[vdW-DF3-opt1] CuPt5(110) (space group C2/m), 10.7 Å thick film: work function = 5.47 eV
[M06-2X] 3R β-CuCNS, point defect B_C, site fraction 1/13 (remark: doubtful): calculated widest gap near the Fermi level = 3.951 eV, calculated gap between filled and empty levels = 3.951 eV, net spin moment of the cell = 1 μB; vs lab value: CuCNS (β, R3m): optical gap = 3.6 eV (p-type, absorption edge at 345 nm, diffuse reflectance)
[r²SCAN] In4AuPd7 (space group Cm), intermediate pair configuration (remark: doubtful: the reference from which the result counts may be unsound): interaction energy of the pair (negative for attraction) = 0.059 eV
[HSE] TiLaGe(100) (space group P4/nmm), 10.3 Å thick film: magnetic moment = 0.28 μB per atom
[LDA] AlCdZnAgS4 (space group I-4): longitudinal speed of sound in a polycrystal = 4.985 km/s, transverse speed of sound in a polycrystal = 2.281 km/s, elastic Debye temperature = 278.1 K
[r²SCAN] In2Y4O9 (space group Cm): volume = 13.3 Å³ per atom
[r²SCAN] Zr2MnIr2NiAl2 (space group P-4m2), neutral Ir vacancy (site 1 of 2), 32-atom cell (remark: doubtful): mean outward shift of the defect site's first shell of neighbours = -0.046 Å, largest shift of a host atom = 0.177 Å
[SOGGA] PtTaS2Se2, point defect Cl_Se (next to 2 Pt and 1 Ta) in a sheet, doped with 12.5% chlorine: work function = 4.93 eV
[GGA-PBEsol] Au4PdSc(010) (space group C2/m), 8.6 Å thick film: calculated band gap = 0.00 eV
[GGA-PBEsol] ZrHf2N(100) (space group Cmmm), 9.6 Å thick film: surface energy = 1.95 J/m²
[r2SCAN+rVV10] tetragonal MoGe2, point defect Fe_Ge, site fraction 1/18: substitution energy = 1.18 eV
[HSE] Sb6STe8, neutral point defect S_Sb (site 3 of 3) in a sheet, calculated in a cell of 30 atoms: calculated widest gap near the Fermi level = 0.821 eV, calculated gap between filled and empty levels = 0.000 eV
[r²SCAN] Sc2Y2O (space group P4/mmm), point defect Lu_Sc (12-fold site), site fraction 1/12: density of states within about 0.4 eV of the Fermi level = 1.048 states/eV per atom
[GGA-PBEsol] EuIn4, (110) film, about 9 Å thick, with Tl for the outermost In: mean distance to the nearest neighbour = 3.018 Å, height between the outermost atoms = 8.670 Å, distance from a replaced site to the nearest atom of the rest of the film = 3.053 Å
[r2SCAN+SOC] ZrSi2 (space group P2_1/m): density of states within about 0.4 eV of the Fermi level = 0.268 states/eV per atom
[LAK] ZnPd4YMg2 (space group R-3m): density of states within about 0.4 eV of the Fermi level = 0.404 states/eV per atom
[GGA-PBEsol] ordered PbSnS0.5Se1.5 (space group P4mm), point defect Bi_Se (site 2 of 3), site fraction 1/12 (remark: doubtful): net spin moment of the cell = 0.284 μB, largest spin moment on one atom = 0.037 μB
[HSE] ordered Hg0.2Zn0.8S0.8Se0.2 (space group Cm), neutral point defect V_S (site 2 of 4), relative to the pure elements, supercell of 30 atoms (remark: doubtful: it includes the strain energy of another functional's geometry): formation energy = 1.01 eV
[LDA] Pt3Ti, film, in (100) orientation,, t ≈ 8 Å, outermost Pt atoms replaced with Ir: calculated band gap = 0.00 eV
[MS1] InAl5P4Sb2 (space group P3m1), Ga substituting for Al (site 1 of 5), 1 in 15: density of states within about 0.4 eV of the Fermi level = 0.094 states/eV per atom
[r²SCAN] Mg2SeTe (space group P3m1): volume = 29.8 Å³ per atom
[HSE] CoCuS2(11-20) (space group R-3m), 8.3 Å thick film: ionization energy = 6.18 eV
[r²SCAN] Ni2Fe2Mn (space group R-3m), point defect Ga_Fe, site fraction 1/14: density of states within about 0.4 eV of the Fermi level = 0.746 states/eV per atom, spin polarisation near the Fermi level = -57.04 %, net spin moment of the cell = 73.37 μB, largest spin moment on one atom = 3.676 μB
[GGA-PBEsol] Pt3PdS8 (space group C2/m): volume = 17.5 Å³ per atom